When W3Mo (space group P4/mmm) is calculated with optB88-vdW, the D(E) averaged from about 0.4 eV below to about 0.4 eV above E$_{F}$ is 0.538 states/eV per atom.
We ran BLYP on orthorhombic Ta-V-Al compound TaVAl (space group Imma, No. 74) and found that its D(E) averaged from about 0.4 eV below to about 0.4 eV above E$_{F}$ is 0.842 states/eV per atom.
We ran HSE06 on an oxygen atom occupying a nitrogen lattice site (ON) (site 3 of 8) in trigonal tantalum niobium nitride TaNbN$_{2}$ (space group P3m1, No. 156) (doped with 3.12% oxygen) and found that its D(E) averaged from about 0.4 eV below to about 0.4 eV above E$_{F}$ is 0.102 states/eV per atom.
We ran r²SCAN on cubic Nb-Pd-Ga compound Nb$_{6}$PdGa (space group Pm-3, No. 200) and found that its D(E) averaged from about 0.4 eV below to about 0.4 eV above E$_{F}$ is 1.181 states/eV per atom.
When neutral germanium on the nickel site (GeNi) in hexagonal yttrium nickel germanide Y$_{2}$NiGe$_{3}$ (space group P6/mmm, No. 191) (24-atom supercell) is calculated with HSE06, the D(E) averaged from about 0.4 eV below to about 0.4 eV above E$_{F}$ is 0.281 states/eV per atom.
We ran r²SCAN on Ca3Pt2In3 (space group P31m) and found that its D(E) averaged from about 0.4 eV below to about 0.4 eV above E$_{F}$ is 0.520 states/eV per atom.
We ran PBEsol on a gallium atom occupying a tantalum lattice site (GaTa) in α-Ta$_{2}$C (doped with 8.33% gallium) and found that its D(E) averaged from about 0.4 eV below to about 0.4 eV above E$_{F}$ is 0.376 states/eV per atom.
We ran r2SCAN+SOC on rhombohedral Sb (space group R-3m, No. 166) and found that its D(E) averaged from about 0.4 eV below to about 0.4 eV above E$_{F}$ is 0.147 states/eV per atom.
When a titanium atom occupying a zirconium lattice site (TiZr) (9-fold site) in orthorhombic Zr-Ga compound Zr$_{3}$Ga$_{5}$ (space group Cmcm, No. 63) (site fraction 1/12) is calculated with PBEsol, the D(E) averaged from about 0.4 eV below to about 0.4 eV above E$_{F}$ is 0.384 states/eV per atom.
When neutral gallium on the yttrium site (GaY) in tetragonal Y-Pt-Cu-Ga compound Y$_{2}$PtCu$_{4}$Ga$_{3}$ (space group P-4m2, No. 115) (30-atom supercell) is calculated with r²SCAN, the D(E) averaged from about 0.4 eV below to about 0.4 eV above E$_{F}$ is 0.449 states/eV per atom.
When LaNiRhSn2 (space group P4/nmm) is calculated with HISS, the D(E) averaged from about 0.4 eV below to about 0.4 eV above E$_{F}$ is 0.352 states/eV per atom.
When Ca2Zn3Al (space group Cm) is calculated with PBEsol, the D(E) averaged from about 0.4 eV below to about 0.4 eV above E$_{F}$ is 0.492 states/eV per atom.